Calculated properties

With DFT (r2SCAN), we obtain for CaCu4In8 [C2/m] a density of states within about 0.4 eV of the Fermi energy of 0.311 states/eV per atom.
Calculations on La2Fe2GeSi [P4mm] with DFT (r2SCAN) yield a density of states within about 0.4 eV of the Fermi energy of 0.824 states/eV per atom.
With DFT (r2SCAN), we obtain for SrMg7Al5 [Cm] a density of states within about 0.4 eV of the Fermi energy of 0.368 states/eV per atom.
Calculations on In12GaSn3 [P4/mmm] with DFT-LDA (remark: doubtful) yield a density of states within about 0.4 eV of the Fermi energy of 0.503 states/eV per atom.